Simulation summary

[DFT (r2SCAN)] YScAg2 (Fm-3m) (remark: without LO-TO splitting): highest zone-center phonon = 180 cm-1
[DFT (PBEsol)] zinc-blende BeS, ε_biax = +1% in the (110) plane: volume = 14.4 Å³/atom
[hybrid DFT (HSE06)] Mg3Mn2HgSe6 (#156) (remark: not the ground state): largest spin moment on one atom = 4.597 μB
[DFT (r2SCAN)] ZrAl3-type Pd3In (I4/mmm): lattice constant a = 4.086 Å, lattice constant c = 15.30 Å, density = 11.28 g/cm³, mean distance to the nearest neighbour = 2.794 Å
[PBE0@PBE] Ga3P2As (#156), -2.25% biaxial (0001) strain at constant perpendicular cell length: calculated band gap = 2.46 eV
[DFT (r2SCAN)] ZnYGaSe2STe (P1), on the lattice of ZnInGaSe2STe: calculated band gap = 2.13 eV
[DD-RSH-CAM] Li2GeSe3 (#44): calculated band gap = 2.16 eV
[DFT (PBEsol)] InAl2P3 (Imm2): bulk modulus = 80 GPa
[r²SCAN+rVV10] Ni2PdO4 (#65) (remark: not the ground state): volume = 10.5 Å³/atom
[hybrid DFT (HSE06)] NaLiAu2F8 (C2/m): shortest distance from F to its first shell of neighbours = 1.909 Å, longest distance from F to its first shell of neighbours = 1.928 Å
[PBEsol+DMFT] delafossite PdCoO2 (R-3m), +0.5% uniaxial strain along [0001]: largest lasting moment of a d shell in the paramagnet = 0.058 μB, largest instantaneous moment of a d shell = 1.033 μB, mass enhancement of the quasiparticles = 1.233
[vdW-DF-cx+U] MnAl2S2Se2 (#1): calculated band gap = 2.54 eV
[PET-OMat-S (machine-learned potential)] In3AlP3As (#8): volume = 25.6 Å³/atom
[rVV10] VPb2Br6 (C2/m): hole mass (harmonic mean over directions) = 1.686 m_e, shear modulus (Hill average) = 11.73 GPa, Young's modulus (Hill average) = 30.65 GPa, largest spin moment on one atom = 2.628 μB, Poisson's ratio (Hill average) = 0.307
[DFT (PBEsol)] SrBaTi2N4 (P4mm) (remark: doubtful): mean electronic relative permittivity = 9.994, mean lattice thermal conductivity at 300 K = 6.943 W/(m K), lattice thermal conductivity across the c axis at 300 K = 7.852 W/(m K), lattice thermal conductivity along the c axis at 300 K = 5.125 W/(m K), mean lattice thermal conductivity at 300 K with a single isotope of each element = 6.985 W/(m K), long-wavelength refractive index (mean over directions) = 3.161
[MS-B86bl] TaFeIr2 (#119) (remark: not the ground state): formation energy = -0.39 eV/atom
[hybrid DFT (HSE06)] Ti4Mo3Ir (#47) (remark: doubtful: it includes the strain energy of another functional's geometry): formation energy = -0.32 eV/atom
[HSE12] RuNi4Al5 (P4/mmm): density of states within about 0.2 eV of the Fermi level = 0.274 states/eV per atom
[DFT (PBEsol)] NaInSi (#129): bulk modulus = 35 GPa
[r²SCAN+rVV10] GeSb2Te4 (#160), +2% biaxial (0001) strain at constant perpendicular cell length: energy relative to the unstrained cell = 7.224 meV/atom, mean in-plane stress, positive in tension = 1.756 GPa
[SevenNet-0 (machine-learned potential)] Ca2Rh3Cu2B4 (#69) (remark: without LO-TO splitting): highest zone-center phonon = 582 cm-1
[r²SCAN+rVV10] Ti2S2SeTe (P3m1) (remark: without LO-TO splitting): highest zone-center phonon = 370 cm-1
[rVV10] H2InCl5 (P1), on the lattice of H2GaCl5: calculated smallest direct gap = 2.886 eV
[DFT (PBEsol)] MgZnCuInS4 (I-4), +6.75% shear strain between [001] and [110]: lowest optical phonon at the zone centre (negative if imaginary) = 82.63 cm⁻¹